First-principles data

SrCdSnH2 (11-20) surface [P3m1], 9.5 Å thick film by DFT (PBEsol) => surface energy 0.6 J/m²
LiCoF4 (0 1 0) surface [P21/c], 9.6 Å thick film by DFT (PBE) (remark: not the ground state) => surface energy 0.3 J/m²
NiAs-type nickel bismuthide (10-10) surface [P63/mmc], 14.5 Å thick film by MACE-MPA-0 (machine-learned potential) => surface energy 0.7 J/m²
SrGa2H2 (11-20) surface [P-3m1], 6.7 Å thick film by SevenNet-0 (machine-learned potential) => surface energy 0.5 J/m²
LiSr2Ge3 (0 1 0) surface [Pnnm], 5.9 Å thick film by PET-OMat-S (machine-learned potential) => surface energy 0.3 J/m²
corundum-type indium oxide (0001) surface [R-3c], 4.8 Å thick film by DFT (PBEsol) => surface energy 1.2 J/m²
rock-salt PbSe [Fm-3m], (110) surface, 13.1 Å film by PET-MAD-S 1.6 (machine-learned potential) => surface energy 0.3 J/m²
Zr3CN2 (0 1 0) surface [Immm], 9.3 Å thick film by PET-MAD-S 1.6 (machine-learned potential) => surface energy 1.6 J/m²